Computed values

Crystal	Symmetry	Case	Method	Result
Sr<sub>2</sub>SnS<sub>4</sub>	Ama2	-	DFT-r2SCAN	hole polaron coupling constant α 3.6; electron polaron coupling constant α 1.9
Ba<sub>3</sub>In<sub>2</sub>O<sub>5</sub>Cl<sub>2</sub>	I4/mmm	conduction electrons	HSE06 + SOC	maximum power factor per unit relaxation time (PF/τ) at 300 K 2.7 ×10¹⁰ W/(m K² s); maximum power factor per unit relaxation time (PF/τ) at 600 K 7.5 ×10¹⁰ W/(m K² s); maximum power factor per unit relaxation time (PF/τ) at 900 K 12 ×10¹⁰ W/(m K² s)
cobalt arsenic sulfide (CoAsS)	Pmn2<sub>1</sub>	at 300 K	DFT-r2SCAN	heat-carrier mean free path (median) 98 nm; median group velocity v<sub>g</sub> of the heat carriers 3.5 km s⁻¹; thermal-conductivity-weighted median phonon lifetime 25 ps
barium metasilicate (BaSiO<sub>3</sub>)	C2/c	-	DFT-r2SCAN	rms vibrational amplitude of barium along a single axis at T = 298 K 0.088 Å; rms vibrational amplitude of silicon along a single axis at T = 298 K 0.078 Å; rms vibrational amplitude of oxygen along a single axis at T = 298 K 0.100 Å